Calculated properties

According to a collision-limit estimate on PBE0-D3(BJ), the gas-phase reaction Ge(iBu)4 → Ge(iBu)3 + iBu (remark: not checked against measurements) has a log₁₀ of the upper-bound high-pressure-limit rate coefficient in s⁻¹ at 200 °C of -12.2, a log₁₀ of the upper-bound high-pressure-limit rate coefficient in s⁻¹ at 300 °C of -6.1 and a log₁₀ of the upper-bound high-pressure-limit rate coefficient in s⁻¹ at 400 °C of -1.9.

At the a collision-limit estimate on CCSD(T)//PBE0-D3(BJ) level, the gas-phase reaction Ru(EtCp)Et(CO)2 → Ru(EtCp)(CO)2 + Et (remark: not checked against measurements) shows a log₁₀ of the upper-bound high-pressure-limit rate coefficient in s⁻¹ at 200 °C of -4.9, a log₁₀ of the upper-bound high-pressure-limit rate coefficient in s⁻¹ at 300 °C of -0.5 and a log₁₀ of the upper-bound high-pressure-limit rate coefficient in s⁻¹ at 400 °C of 2.6.

According to a collision-limit estimate on ωB97M-V//PBE0-D3(BJ), the gas-phase reaction WO(NEtMe)4 → WO(NEtMe)3 + NEtMe (remark: not checked against measurements) has a log₁₀ of the upper-bound high-pressure-limit rate coefficient in s⁻¹ at 200 °C of -2.3, a log₁₀ of the upper-bound high-pressure-limit rate coefficient in s⁻¹ at 300 °C of 2.0 and a log₁₀ of the upper-bound high-pressure-limit rate coefficient in s⁻¹ at 400 °C of 4.9.

According to a collision-limit estimate on PBE0-D3(BJ), the gas-phase reaction Cr(CO)3 → Cr(CO)2 + CO (remark: not checked against measurements; a ground state's spin is unsure) has a log₁₀ of the upper-bound high-pressure-limit rate coefficient in s⁻¹ at 200 °C of 3.1, a log₁₀ of the upper-bound high-pressure-limit rate coefficient in s⁻¹ at 300 °C of 5.4 and a log₁₀ of the upper-bound high-pressure-limit rate coefficient in s⁻¹ at 400 °C of 7.1.

According to a collision-limit estimate on ωB97M-V//PBE0-D3(BJ), the gas-phase reaction [Al(NMe2)3]2 → 2 Al(NMe2)3 (remark: not checked against measurements) has a log₁₀ of the upper-bound high-pressure-limit rate coefficient in s⁻¹ at 200 °C of -2.2, a log₁₀ of the upper-bound high-pressure-limit rate coefficient in s⁻¹ at 300 °C of 1.7 and a log₁₀ of the upper-bound high-pressure-limit rate coefficient in s⁻¹ at 400 °C of 4.3.

At the a collision-limit estimate on CCSD(T)//PBE0-D3(BJ) level, the gas-phase reaction Sc(OEt)3 → Sc(OEt)2 + OEt (remark: not checked against measurements) shows a log₁₀ of the upper-bound high-pressure-limit rate coefficient in s⁻¹ at 200 °C of -35.3, a log₁₀ of the upper-bound high-pressure-limit rate coefficient in s⁻¹ at 300 °C of -25.9 and a log₁₀ of the upper-bound high-pressure-limit rate coefficient in s⁻¹ at 400 °C of -19.2.

At the a collision-limit estimate on ωB97M(2)//PBE0-D3(BJ) level, the gas-phase reaction [V(SH)4]2 → 2 V(SH)4 (remark: not checked against measurements; a ground state's spin is unsure) shows a log₁₀ of the upper-bound high-pressure-limit rate coefficient in s⁻¹ at 200 °C of 8.9, a log₁₀ of the upper-bound high-pressure-limit rate coefficient in s⁻¹ at 300 °C of 10.9 and a log₁₀ of the upper-bound high-pressure-limit rate coefficient in s⁻¹ at 400 °C of 12.3.

According to a collision-limit estimate on ωB97M-V//PBE0-D3(BJ), the gas-phase reaction MoF5(NEt2) → MoF5 + NEt2 (remark: not checked against measurements; unsure, as CCSD(T) disagrees) has a log₁₀ of the upper-bound high-pressure-limit rate coefficient in s⁻¹ at 200 °C of 0.5, a log₁₀ of the upper-bound high-pressure-limit rate coefficient in s⁻¹ at 300 °C of 4.0 and a log₁₀ of the upper-bound high-pressure-limit rate coefficient in s⁻¹ at 400 °C of 6.4.

At the a collision-limit estimate on PBE0-D3(BJ) level, the gas-phase reaction ReCp(CO)2(N2) → ReCp(CO)2 + N2 (remark: not checked against measurements) shows a log₁₀ of the upper-bound high-pressure-limit rate coefficient in s⁻¹ at 200 °C of -0.2, a log₁₀ of the upper-bound high-pressure-limit rate coefficient in s⁻¹ at 300 °C of 2.9 and a log₁₀ of the upper-bound high-pressure-limit rate coefficient in s⁻¹ at 400 °C of 5.0.

According to a collision-limit estimate on ωB97M-V//PBE0-D3(BJ), the gas-phase reaction In(vinyl)Cl2 → InCl2 + vinyl (remark: not checked against measurements) has a log₁₀ of the upper-bound high-pressure-limit rate coefficient in s⁻¹ at 200 °C of -13.5, a log₁₀ of the upper-bound high-pressure-limit rate coefficient in s⁻¹ at 300 °C of -7.8 and a log₁₀ of the upper-bound high-pressure-limit rate coefficient in s⁻¹ at 400 °C of -3.9.

According to a collision-limit estimate on ωB97M-V//PBE0-D3(BJ), the gas-phase reaction AsF → As + F (remark: not checked against measurements) has a log₁₀ of the upper-bound high-pressure-limit rate coefficient in s⁻¹ at 200 °C of -30.3, a log₁₀ of the upper-bound high-pressure-limit rate coefficient in s⁻¹ at 300 °C of -22.4 and a log₁₀ of the upper-bound high-pressure-limit rate coefficient in s⁻¹ at 400 °C of -16.9.

At the a collision-limit estimate on ωB97M(2)//PBE0-D3(BJ) level, the gas-phase reaction RhCp(CO)(PMe3) → RhCp(CO) + PMe3 (remark: not checked against measurements; a ground state's spin is unsure) shows a log₁₀ of the upper-bound high-pressure-limit rate coefficient in s⁻¹ at 200 °C of -10.5, a log₁₀ of the upper-bound high-pressure-limit rate coefficient in s⁻¹ at 300 °C of -5.3 and a log₁₀ of the upper-bound high-pressure-limit rate coefficient in s⁻¹ at 400 °C of -1.7.

At the a collision-limit estimate on CCSD(T)//PBE0-D3(BJ) level, the gas-phase reaction GeMe3(dmae) → GeMe3 + dmae (dmae: 2-dimethylaminoethoxo) (remark: not checked against measurements) shows a log₁₀ of the upper-bound high-pressure-limit rate coefficient in s⁻¹ at 200 °C of -24.4, a log₁₀ of the upper-bound high-pressure-limit rate coefficient in s⁻¹ at 300 °C of -16.6 and a log₁₀ of the upper-bound high-pressure-limit rate coefficient in s⁻¹ at 400 °C of -11.1.

At the a collision-limit estimate on ωB97M(2)//PBE0-D3(BJ) level, the gas-phase reaction Y(hmds)3 → Y(hmds)2 + hmds (hmds: bis(trimethylsilyl)amido) (remark: not checked against measurements; the functionals disagree widely) shows a log₁₀ of the upper-bound high-pressure-limit rate coefficient in s⁻¹ at 200 °C of -32.4, a log₁₀ of the upper-bound high-pressure-limit rate coefficient in s⁻¹ at 300 °C of -22.8 and a log₁₀ of the upper-bound high-pressure-limit rate coefficient in s⁻¹ at 400 °C of -16.0.

At the a collision-limit estimate on PBE0-D3(BJ) level, the gas-phase reaction MoEtCl5 → MoCl5 + Et (remark: not checked against measurements; at the collision or kT/h limit) shows a log₁₀ of the upper-bound high-pressure-limit rate coefficient in s⁻¹ at 200 °C of 13.0.

According to a collision-limit estimate on ωB97M(2)//PBE0-D3(BJ), the gas-phase reaction IrF6 → IrF5 + F (remark: not checked against measurements) has a log₁₀ of the upper-bound high-pressure-limit rate coefficient in s⁻¹ at 200 °C of -13.7, a log₁₀ of the upper-bound high-pressure-limit rate coefficient in s⁻¹ at 300 °C of -8.1 and a log₁₀ of the upper-bound high-pressure-limit rate coefficient in s⁻¹ at 400 °C of -4.1.

According to a collision-limit estimate on ωB97M(2)//PBE0-D3(BJ), the gas-phase reaction AlBr3(OH2) → AlBr3 + H2O (remark: not checked against measurements) has a log₁₀ of the upper-bound high-pressure-limit rate coefficient in s⁻¹ at 200 °C of 5.2, a log₁₀ of the upper-bound high-pressure-limit rate coefficient in s⁻¹ at 300 °C of 7.1 and a log₁₀ of the upper-bound high-pressure-limit rate coefficient in s⁻¹ at 400 °C of 8.5.

At the a collision-limit estimate on PBE0-D3(BJ) level, the gas-phase reaction LaCp3(PH3) → LaCp3 + PH3 (remark: not checked against measurements) shows a log₁₀ of the upper-bound high-pressure-limit rate coefficient in s⁻¹ at 200 °C of 11.6 and a log₁₀ of the upper-bound high-pressure-limit rate coefficient in s⁻¹ at 300 °C of 12.5.

At the a collision-limit estimate on CCSD(T)//PBE0-D3(BJ) level, the gas-phase reaction W(CO)5(PMe3) → W(CO)4(PMe3) + CO (remark: not checked against measurements) shows a log₁₀ of the upper-bound high-pressure-limit rate coefficient in s⁻¹ at 200 °C of -2.5, a log₁₀ of the upper-bound high-pressure-limit rate coefficient in s⁻¹ at 300 °C of 1.0 and a log₁₀ of the upper-bound high-pressure-limit rate coefficient in s⁻¹ at 400 °C of 3.5.

At the a collision-limit estimate on PBE0-D3(BJ) level, the gas-phase reaction [CuEt]2 → 2 CuEt (remark: not checked against measurements; the dimer is a loose pair) shows a log₁₀ of the upper-bound high-pressure-limit rate coefficient in s⁻¹ at 200 °C of 7.0, a log₁₀ of the upper-bound high-pressure-limit rate coefficient in s⁻¹ at 300 °C of 9.1 and a log₁₀ of the upper-bound high-pressure-limit rate coefficient in s⁻¹ at 400 °C of 10.5.

At the a collision-limit estimate on ωB97M-V//PBE0-D3(BJ) level, the gas-phase reaction Mn(Me-amd)2 → Mn(Me-amd) + Me-amd (Me-amd: N,N'-dimethylacetamidinato) (remark: not checked against measurements) shows a log₁₀ of the upper-bound high-pressure-limit rate coefficient in s⁻¹ at 200 °C of -23.0, a log₁₀ of the upper-bound high-pressure-limit rate coefficient in s⁻¹ at 300 °C of -15.5 and a log₁₀ of the upper-bound high-pressure-limit rate coefficient in s⁻¹ at 400 °C of -10.3.

According to a collision-limit estimate on ωB97M(2)//PBE0-D3(BJ), the gas-phase reaction BF3(SMe2) → BF3 + Me2S (remark: not checked against measurements; at the collision or kT/h limit) has a log₁₀ of the upper-bound high-pressure-limit rate coefficient in s⁻¹ at 200 °C of 13.0.

According to a collision-limit estimate on ωB97M(2)//PBE0-D3(BJ), the gas-phase reaction SiF3(Me-amd) → SiF2(Me-amd) + F (Me-amd: N,N'-dimethylacetamidinato) (remark: not checked against measurements) has a log₁₀ of the upper-bound high-pressure-limit rate coefficient in s⁻¹ at 200 °C of -55.8, a log₁₀ of the upper-bound high-pressure-limit rate coefficient in s⁻¹ at 300 °C of -43.0 and a log₁₀ of the upper-bound high-pressure-limit rate coefficient in s⁻¹ at 400 °C of -33.9.

According to a collision-limit estimate on ωB97M-V//PBE0-D3(BJ), the gas-phase reaction Cr(Me-amd)3 → Cr(Me-amd)2 + Me-amd (Me-amd: N,N'-dimethylacetamidinato) (remark: not checked against measurements) has a log₁₀ of the upper-bound high-pressure-limit rate coefficient in s⁻¹ at 200 °C of -10.8, a log₁₀ of the upper-bound high-pressure-limit rate coefficient in s⁻¹ at 300 °C of -5.5 and a log₁₀ of the upper-bound high-pressure-limit rate coefficient in s⁻¹ at 400 °C of -1.8.

According to a collision-limit estimate on r2SCAN-D4//PBE0-D3(BJ), the gas-phase reaction [Sc(SiH3)3]2 → 2 Sc(SiH3)3 (remark: not checked against measurements) has a log₁₀ of the upper-bound high-pressure-limit rate coefficient in s⁻¹ at 200 °C of -16.6, a log₁₀ of the upper-bound high-pressure-limit rate coefficient in s⁻¹ at 300 °C of -9.7 and a log₁₀ of the upper-bound high-pressure-limit rate coefficient in s⁻¹ at 400 °C of -4.8.

According to a collision-limit estimate on ωB97M(2)//PBE0-D3(BJ), the gas-phase reaction InHEt2 → InEt2 + H (remark: not checked against measurements) has a log₁₀ of the upper-bound high-pressure-limit rate coefficient in s⁻¹ at 200 °C of -16.0, a log₁₀ of the upper-bound high-pressure-limit rate coefficient in s⁻¹ at 300 °C of -10.3 and a log₁₀ of the upper-bound high-pressure-limit rate coefficient in s⁻¹ at 400 °C of -6.3.

At the a collision-limit estimate on r2SCAN-D4//PBE0-D3(BJ) level, the gas-phase reaction Si(NMe2)3(SH) → Si(NMe2)3 + SH (remark: not checked against measurements) shows a log₁₀ of the upper-bound high-pressure-limit rate coefficient in s⁻¹ at 200 °C of -23.1, a log₁₀ of the upper-bound high-pressure-limit rate coefficient in s⁻¹ at 300 °C of -15.8 and a log₁₀ of the upper-bound high-pressure-limit rate coefficient in s⁻¹ at 400 °C of -10.8.

At the a collision-limit estimate on PBE0-D3(BJ) level, the gas-phase reaction Mo(CO)5(NMe3) → Mo(CO)5 + NMe3 (remark: not checked against measurements) shows a log₁₀ of the upper-bound high-pressure-limit rate coefficient in s⁻¹ at 200 °C of 4.2, a log₁₀ of the upper-bound high-pressure-limit rate coefficient in s⁻¹ at 300 °C of 6.7 and a log₁₀ of the upper-bound high-pressure-limit rate coefficient in s⁻¹ at 400 °C of 8.4.

According to a collision-limit estimate on r2SCAN-D4//PBE0-D3(BJ), the gas-phase reaction Hf(MeCp)Me3 → Hf(MeCp)Me2 + Me (remark: not checked against measurements) has a log₁₀ of the upper-bound high-pressure-limit rate coefficient in s⁻¹ at 200 °C of -15.3, a log₁₀ of the upper-bound high-pressure-limit rate coefficient in s⁻¹ at 300 °C of -9.4 and a log₁₀ of the upper-bound high-pressure-limit rate coefficient in s⁻¹ at 400 °C of -5.3.

According to a collision-limit estimate on r2SCAN-D4//PBE0-D3(BJ), the gas-phase reaction TiF3Cl → TiF3 + Cl (remark: not checked against measurements) has a log₁₀ of the upper-bound high-pressure-limit rate coefficient in s⁻¹ at 200 °C of -30.1, a log₁₀ of the upper-bound high-pressure-limit rate coefficient in s⁻¹ at 300 °C of -22.0 and a log₁₀ of the upper-bound high-pressure-limit rate coefficient in s⁻¹ at 400 °C of -16.2.

According to a collision-limit estimate on PBE0-D3(BJ), the gas-phase reaction Si(GeH3)Cl3 → SiCl3 + GeH3 (remark: not checked against measurements) has a log₁₀ of the upper-bound high-pressure-limit rate coefficient in s⁻¹ at 200 °C of -14.5, a log₁₀ of the upper-bound high-pressure-limit rate coefficient in s⁻¹ at 300 °C of -8.8 and a log₁₀ of the upper-bound high-pressure-limit rate coefficient in s⁻¹ at 400 °C of -4.7.

According to a collision-limit estimate on ωB97M-V//PBE0-D3(BJ), the gas-phase reaction AlMe2Cl(NHMe2) → AlMe2Cl + HNMe2 (remark: not checked against measurements) has a log₁₀ of the upper-bound high-pressure-limit rate coefficient in s⁻¹ at 200 °C of 4.1, a log₁₀ of the upper-bound high-pressure-limit rate coefficient in s⁻¹ at 300 °C of 6.6 and a log₁₀ of the upper-bound high-pressure-limit rate coefficient in s⁻¹ at 400 °C of 8.3.